Calculated properties

AgNb₂S₄ (space group P3m1) by r²SCAN+rVV10 -> calculated band gap 0.00 eV
CaPO₃F·2H₂O (space group P1̄) by r²SCAN+rVV10 -> hole effective mass at 14° from the normal to the bc plane 3.9 m_0, hole effective mass at 22° from the normal to the ac plane 14 m_0, hole effective mass along a direction 10° from [011̄] 25 m_0
KTmCdBr₆ (space group P3̄1c) by r²SCAN+rVV10 shifted to the HSE06 gap -> refractive index n (λ → ∞) 1.81, electronic part of the relative permittivity (ε_el) 3.27, refractive index at 589 nm 1.85, Δn(λ → ∞) 0.021, refractive-index anisotropy at 589 nm 0.026, Abbe number (ν_d) 28
ErMn₆Sn₆ (space group P6/mmm) by r2SCAN -> mean Bader charge on erbium atoms 1.51 e, mean Bader charge on manganese atoms 0.26 e, mean Bader charge on tin atoms -0.51 e